Calculated properties

Compound; Case; Functional; Remark; Result
amorphous oxide with a metal composition of In:Ga:Zn = 1:3:6; "Zn atom (bonded to 4 O; 2.34 Å from the defect) at an O vacancy holding one H (charge -1; as H on metal; the missing O was bonded to 1 In, 1 Ga and 2 Zn; nearest metals Zn at 1.5 Å, Ga at 1.7 Å, Zn at 2.0 Å, In at 2.6 Å and Ga at 3.5 Å)"; r2SCAN; "such values missed their lab check; a learned potential made the glass; metals trap two of the electrons, and in HSE06 such forms are almost never as stable as charge +1"; "⁶⁷Zn quadrupolar coupling constant C_Q -21.9 MHz; quadrupolar asymmetry 0.87"
a-GaZnO (Ga:Zn = 1:2); "Zn atom (bonded to 4 O; 1.97 Å from the defect) at an O vacancy (charge +2; the missing O was bonded to 1 Ga and 2 Zn; nearest metals Zn at 2.0 Å, Ga at 2.0 Å, Zn at 2.2 Å, Ga at 3.2 Å and Zn at 3.2 Å)"; HSE06 on r²SCAN geometries; "such values missed their lab check; a learned potential made the glass; includes a lasting rearrangement of the glass"; ⁶⁷Zn quadrupolar coupling constant C_Q -20.9 MHz
a-GaZnO (Ga:Zn = 1:5); Zn atom (bonded to 4 O at 1.94 to 2.23 Å), pristine, quenched model 3; HSE06 on r²SCAN geometries; "such values missed their lab check; a learned potential made the glass"; ⁶⁷Zn quadrupolar coupling constant C_Q 22.0 MHz
amorphous In-Ga-Zn oxide (In:Ga:Zn = 2:3:1); Zn atom (bonded to 5 O at 1.94 to 2.18 Å), defect-free, quenched sample 4; r2SCAN; "such values missed their lab check; a learned potential made the glass; the sign means little, as η is near 1"; "⁶⁷Zn quadrupolar coupling constant C_Q 14.3 MHz; quadrupolar asymmetry 0.98"
amorphous Ga-Zn oxide (Ga:Zn = 1:1); Zn atom (bonded to 4 O at 1.90 to 2.09 Å), defect-free, quenched sample 6; HSE06 on r²SCAN geometries; "such values missed their lab check; a learned potential made the glass"; ⁶⁷Zn quadrupolar coupling constant C_Q 19.6 MHz
amorphous oxide with a metal composition of In:Ga:Zn = 5:1:6; "Zn atom (bonded to 5 O; to 6 O without the defect; 2.72 Å from the defect) at an O vacancy with one H 2.6 Å away (charge -1; as H on metal; the missing O was bonded to 2 In and 2 Zn; the metals nearest to the vacant site are In at 1.6 Å, In at 1.9 Å, Zn at 2.6 Å, Zn at 2.7 Å and Zn at 2.9 Å)"; r2SCAN; "such values missed their lab check; a learned potential made the glass; it may ionize in a larger cell; metals trap two of the electrons, and in HSE06 such forms are almost never as stable as charge +1"; "⁶⁷Zn quadrupolar coupling constant C_Q -23.5 MHz; quadrupolar asymmetry 0.75"
a-InZnO (In:Zn = 1:5); "Zn atom (neighbours O at 1.90, 1.92, 1.95 and 2.33 Å; nearest metal Zn at 2.81 Å; 2.64 Å from the defect) at an O vacancy (charge +2; the missing O was bonded to 2 In and 2 Zn; nearest metals In at 2.4 Å, In at 2.5 Å, Zn at 2.6 Å, Zn at 2.6 Å and Zn at 3.4 Å)"; r2SCAN; "such values missed their lab check; a learned potential made the glass"; "⁶⁷Zn quadrupolar coupling constant C_Q 38.3 MHz; quadrupolar asymmetry 0.53"
amorphous InGaZnO4; "Zn atom (bonded to 4 O; 3.63 Å from the defect) at an O vacancy with one H 4.0 Å away (charge -1; as H on metal; the missing O was bonded to 1 In, 1 Ga and 1 Zn; the metals nearest to the vacant site are Ga at 1.4 Å, In at 1.7 Å, Zn at 2.2 Å, Zn at 3.3 Å and In at 3.5 Å)"; r2SCAN; "such values missed their lab check; a learned potential made the glass; metals trap two of the electrons, and in HSE06 such forms are almost never as stable as charge +1"; "⁶⁷Zn quadrupolar coupling constant C_Q -22.4 MHz; quadrupolar asymmetry 0.36"
amorphous In-Zn oxide (In:Zn = 1:3); Zn atom (bonded to 4 O at 1.94 to 2.07 Å) (the lower in coupling of 2 such), defect-free, quenched sample 5; r2SCAN; "such values missed their lab check; a learned potential made the glass"; "⁶⁷Zn quadrupolar coupling constant C_Q -15.5 MHz; quadrupolar asymmetry 0.63"
a-InZnO (In:Zn = 1:2); Zn atom (bonded to 4 O at 1.92 to 2.07 Å) (the higher in coupling of 2 such), pristine, quenched model 4; HSE06 on r²SCAN geometries; "such values missed their lab check; a learned potential made the glass; the sign means little, as η is near 1"; ⁶⁷Zn quadrupolar coupling constant C_Q 22.4 MHz
amorphous In-Ga-Zn oxide (In:Ga:Zn = 1:4:1); "Zn atom (bonded to 4 O and 1 H; to 5 O without the defect; 1.79 Å from the defect) at an O vacancy holding one H (charge +1; as H on metal; the missing O was bonded to 1 In, 1 Ga and 2 Zn; nearest metals Zn at 1.9 Å, Zn at 1.9 Å, In at 2.2 Å, Ga at 2.5 Å and Ga at 3.6 Å)"; r2SCAN; "such values missed their lab check; a learned potential made the glass"; "⁶⁷Zn quadrupolar coupling constant C_Q -19.4 MHz; quadrupolar asymmetry 0.69"
a-InZnO (In:Zn = 2:1); Zn atom (bonded to 5 O at 1.99 to 2.27 Å), pristine, quenched model 4; r2SCAN; "such values missed their lab check; a learned potential made the glass"; "⁶⁷Zn quadrupolar coupling constant C_Q 14.2 MHz; quadrupolar asymmetry 0.32"
amorphous oxide with a metal composition of In:Ga:Zn = 1:1:2; "Zn atom (bonded to 4 O and 1 H; to 4 O without the defect; 1.75 Å from the defect) at an O vacancy with one H 4.8 Å away (charge -1; as H on metal; the missing O was bonded to 1 In and 2 Zn; the metals nearest to the vacant site are In at 1.4 Å, Zn at 2.0 Å, Zn at 2.5 Å, Zn at 3.1 Å and Zn at 3.3 Å)"; HSE06 on r²SCAN geometries; "such values missed their lab check; a learned potential made the glass; metals trap two of the electrons, and in HSE06 such forms are almost never as stable as charge +1"; ⁶⁷Zn quadrupolar coupling constant C_Q -16.5 MHz
amorphous In-Ga-Zn oxide (In:Ga:Zn = 3:2:1); Zn atom (bonded to 4 O at 1.91 to 2.12 Å), defect-free, quenched sample 4; r2SCAN; "such values missed their lab check; a learned potential made the glass"; "⁶⁷Zn quadrupolar coupling constant C_Q 32.1 MHz; quadrupolar asymmetry 0.45"
amorphous oxide with a metal composition of In:Ga:Zn = 1:3:2; Zn atom (bonded to 5 O at 1.94 to 2.20 Å), pristine, quenched model 8; r2SCAN; "such values missed their lab check; a learned potential made the glass"; "⁶⁷Zn quadrupolar coupling constant C_Q 13.7 MHz; quadrupolar asymmetry 0.72"
amorphous oxide with a metal composition of In:Ga:Zn = 4:1:1; Zn atom (bonded to 5 O at 1.96 to 2.34 Å), pristine, quenched model 6; HSE06 on r²SCAN geometries; "such values missed their lab check; a learned potential made the glass"; ⁶⁷Zn quadrupolar coupling constant C_Q -16.1 MHz
amorphous In-Ga-Zn oxide (In:Ga:Zn = 4:2:3); "Zn atom (bonded to 4 O; to 5 O without the defect; 2.40 Å from the defect) at an O vacancy holding two H (charge 0; as two H on metals; the missing O was bonded to 1 In, 1 Ga and 2 Zn; nearest metals Ga at 1.6 Å, Zn at 1.9 Å, In at 2.5 Å, Zn at 2.7 Å and Zn at 3.4 Å)"; r2SCAN; "such values missed their lab check; a learned potential made the glass"; "⁶⁷Zn quadrupolar coupling constant C_Q 30.3 MHz; quadrupolar asymmetry 0.43"
a-GaZnO (Ga:Zn = 2:1); "Zn atom (bonded to 4 O; 3.83 Å from the defect) at interstitial H (charge +1; as a hydroxyl; nearest metals Ga at 2.4 Å, Zn at 2.5 Å, Zn at 2.6 Å, Ga at 2.8 Å and Ga at 3.1 Å)"; r2SCAN; "such values missed their lab check; a learned potential made the glass"; "⁶⁷Zn quadrupolar coupling constant C_Q -14.7 MHz; quadrupolar asymmetry 0.67"
amorphous oxide with a metal composition of In:Ga:Zn = 2:1:2; "Zn atom (bonded to 4 O; 1.92 Å from the defect) at an O vacancy (charge +2; the missing O was bonded to 1 In and 3 Zn; nearest metals Zn at 1.9 Å, Zn at 2.4 Å, Zn at 2.4 Å, In at 2.6 Å and Zn at 3.1 Å)"; HSE06 on r²SCAN geometries; "such values missed their lab check; a learned potential made the glass"; ⁶⁷Zn quadrupolar coupling constant C_Q 27.5 MHz
amorphous oxide with a metal composition of In:Ga:Zn = 5:1:3; "Zn atom (bonded to 4 O; 3.15 Å from the defect) at an O vacancy holding one H (charge -1; as H on metal; the missing O was bonded to 4 In; nearest metals In at 1.7 Å, In at 1.8 Å, In at 2.2 Å, In at 2.4 Å and Zn at 3.2 Å)"; LAK on r²SCAN geometries; "such values missed their lab check; a learned potential made the glass; it may ionize in a larger cell; metals trap two of the electrons, and in HSE06 such forms are almost never as stable as charge +1"; ⁶⁷Zn quadrupolar coupling constant C_Q 16.0 MHz
amorphous oxide with a metal composition of In:Ga:Zn = 1:1:4; "Zn atom (neighbours O at 1.91, 1.93 and 2.00 Å; H at 1.75 Å; nearest metal Zn at 2.82 Å; 1.75 Å from the defect) at an O vacancy holding one H (charge -1; as H on metal; the missing O was bonded to 1 In and 3 Zn; nearest metals Zn at 1.7 Å, Zn at 1.9 Å, Zn at 2.0 Å, In at 2.4 Å and Zn at 3.6 Å)"; LAK on r²SCAN geometries; "such values missed their lab check; a learned potential made the glass; it may ionize in a larger cell; metals trap two of the electrons, and in HSE06 such forms are almost never as stable as charge +1; includes a lasting rearrangement of the glass"; "⁶⁷Zn quadrupolar coupling constant C_Q -25.9 MHz; quadrupolar asymmetry 0.66"
amorphous In-Ga-Zn oxide (In:Ga:Zn = 2:1:3); "Zn atom (bonded to 4 O; 3.17 Å from the defect) at an O vacancy holding one H (charge -1; as H on metal; the missing O was bonded to 1 In and 3 Zn; nearest metals Zn at 2.0 Å, Zn at 2.2 Å, In at 2.2 Å, Zn at 2.4 Å and Zn at 3.2 Å)"; LAK on r²SCAN geometries; "such values missed their lab check; a learned potential made the glass; it may ionize in a larger cell; metals trap two of the electrons, and in HSE06 such forms are almost never as stable as charge +1"; ⁶⁷Zn quadrupolar coupling constant C_Q 17.0 MHz
amorphous oxide with a metal composition of In:Ga:Zn = 1:2:1; "Zn atom (bonded to 5 O; 3.85 Å from the defect) at interstitial H (charge +1; as a hydroxyl; nearest metals Ga at 2.4 Å, Ga at 2.5 Å, Zn at 2.9 Å, In at 3.1 Å and Ga at 3.2 Å)"; LAK on r²SCAN geometries; "such values missed their lab check; a learned potential made the glass"; ⁶⁷Zn quadrupolar coupling constant C_Q -13.4 MHz